Simulation summary

At the HSE03 level, Sc2SeS (P63/mmc) shows a density of states within about 0.4 eV of the Fermi level of 0.332 states/eV per atom.

According to r2SCAN, BaMg₂Ag₄Zn (R3̄m) has a density of states within about 0.4 eV of the Fermi level of 0.411 states/eV per atom.

According to r2SCAN+rVV10, 1T-HfTe₂ (P3̄m1) (remark: doubtful) has a density of states within about 0.4 eV of the Fermi level of 0.181 states/eV per atom.

According to PBEsol, Ge substituting for Si (5-fold site) in La2AuCu4Si3 (C222) (1 in 9) has a density of states within about 0.4 eV of the Fermi level of 0.436 states/eV per atom.